Calculated properties

Compound; Space group; Theory; Voigt–Reuss–Hill shear modulus [GPa]; VRH Young's modulus [GPa]; Elastic stiffness c11 [GPa]; Elastic stiffness c12 [GPa]; Elastic stiffness c13 [GPa]
K2H6SiO6; R-3, rhombohedral; PBEsol; 15.83; 42.13; 63.40; 20.80; 38.08